Calculated properties

Within r2SCAN, hexagonal Ti$_{6}$Sb$_{2}$P (P-62m, #189) is found to have a Sb-site V$_{zz}$ of 3.99 ×10²¹ V/m², an EFG asymmetry parameter η at the Sb site of 0.00, a Sb NQCC (absolute value) of 52.3 MHz, a highest nuclear quadrupole resonance frequency of antimony of 15.7 MHz, a P-site V$_{zz}$ of -2.09 ×10²¹ V/m² and an EFG asymmetry parameter η at the P site of 0.00.